Computed values

Task: estimate the r2SCAN+rVV10 result for monoclinic RbCrP2Se7 (C2).
Answer: E above hull 0.0 meV/atom, E_coh per atom 3.31 eV/atom and mass per unit volume 4.12 g/cm3

Task: estimate the r²SCAN result for hexagonal YIn2 (P6/mmm).
Answer: 450 nm reflectance 55 %, 550 nm reflectance 60 %, 633 nm reflectance 57 % and 650 nm reflectance 56 %